Computed values

[DFT-r2SCAN] Ta4Nb7 [P-1], at 3 GPa: density of states within about 0.4 eV of the Fermi level = 1.339 states/eV per atom
[RPA@r2SCAN] Li1 Na1 S4 V2 [P3̄m1, #164]: energy of formation = -1.35 eV per atom
[DFT-r2SCAN] Ag1 Au1 Cu2 [P4/mmm, #123] (remark: without LO-TO splitting): top optical phonon = 197 cm⁻¹
[DFT-r2SCAN] NaAlW2O8 [P-3m1]: energy of formation = -2.52 eV per atom
[DFT-PBEsol] Co1 Ir1 Si2 W2 [R3̄m, #166]: density of states within about 0.2 eV of the Fermi level = 0.620 states/eV per atom
[MACE-MPA-0 (machine-learned potential)] Al4 Co2 Fe1 [I4/mmm, #139]: energy of formation = -0.44 eV per atom
[SCAN+rVV10] Ni2 Pd1 Pt2 Ru1 [P4/mmm, #123], (001)-plane biaxial strain: -1%: density of states within about 0.2 eV of the Fermi level = 1.083 states/eV per atom, spin polarisation near the Fermi level = -44.98 %, largest spin moment on one atom = 0.905 μB
[HISS] Ti3Sn [Pm-3m]: density of states within about 0.2 eV of the Fermi level = 0.811 states/eV per atom